Computed values

Crystal	Symmetry	Method	Theoretical density [g/cm^3]	Formation energy ΔE_cp relative to the most competing phases [meV per atom]	Atomisation energy per atom [eV/atom]
BaRu2O6	P-31m	r2SCAN+rVV10	5.45	-12	5.33